{"formula": "Nb9Sn4C6", "sg": "R-3m", "xc": "GGA-PBEsol", "density [g/cc]": 8.37, "energy above the lowest-energy combination of other phases [meV atom⁻¹]": 37, "density of states at the Fermi level [per eV per atom]": 0.51}
{"formula": "KCuO2", "sg": "Pnma", "xc": "r2SCAN+U", "density [g/cc]": 3.16, "energy above the lowest-energy combination of other phases [meV atom⁻¹]": 16}
{"formula": "Ca(OH)2", "sg": "P-3m1", "xc": "r2SCAN+rVV10", "density [g/cc]": 2.34, "energy above the lowest-energy combination of other phases [meV atom⁻¹]": -40, "cohesive energy (E_coh) [eV per atom]": 4.57, "lab value": "density = 2.24 g/cm³ (293 K), cohesive energy = 2097.9 kJ/mol (298 K, enthalpy of atomisation at 298.15 K)"}
{"formula": "K3NaLa4O8", "sg": "R-3m, no. 166", "xc": "r²SCAN", "density [g/cc]": 4.77, "energy above the lowest-energy combination of other phases [meV atom⁻¹]": 13, "cohesive energy (E_coh) [eV per atom]": 5.49}
{"formula": "Tb4As2Se3", "sg": "Cm", "xc": "r2SCAN+rVV10", "density [g/cc]": 7.00, "energy above the lowest-energy combination of other phases [meV atom⁻¹]": 26}
{"formula": "Ta2S", "sg": "P4/mmm, no. 123", "xc": "r2SCAN+rVV10", "density [g/cc]": 12.85, "cohesive energy (E_coh) [eV per atom]": 7.25, "density of states at the Fermi level [per eV per atom]": 0.506}
{"formula": "YZr2V3N3", "sg": "Pmm2, no. 25", "xc": "r²SCAN", "density [g/cc]": 6.37, "cohesive energy (E_coh) [eV per atom]": 6.14, "density of states at the Fermi level [per eV per atom]": 0.42}
{"formula": "Nb2VSe4", "sg": "P21/m, no. 11", "xc": "r²SCAN", "density [g/cc]": 6.02, "energy above the lowest-energy combination of other phases [meV atom⁻¹]": 54, "cohesive energy (E_coh) [eV per atom]": 4.97, "density of states at the Fermi level [per eV per atom]": 0.47}
{"formula": "CoTe3", "sg": "P21/c", "xc": "r²SCAN", "density [g/cc]": 7.44, "energy above the lowest-energy combination of other phases [meV atom⁻¹]": 51, "cohesive energy (E_coh) [eV per atom]": 2.96, "density of states at the Fermi level [per eV per atom]": 0.44}
{"formula": "rock-salt MnN", "sg": "Fm-3m, no. 225", "xc": "OFR2", "density [g/cc]": 6.49, "density of states at the Fermi level [per eV per atom]": 0.33}
{"formula": "NaTa6Nb2Ge8Sb8", "sg": "P4/nmm, no. 129", "xc": "r2SCAN+rVV10", "density [g/cc]": 9.78, "energy above the lowest-energy combination of other phases [meV atom⁻¹]": 36, "cohesive energy (E_coh) [eV per atom]": 5.05, "density of states at the Fermi level [per eV per atom]": 0.33}
{"formula": "LiCa2CeSeS3", "sg": "Pnma, no. 62", "xc": "r²SCAN", "density [g/cc]": 3.65, "energy above the lowest-energy combination of other phases [meV atom⁻¹]": 45, "cohesive energy (E_coh) [eV per atom]": 4.83}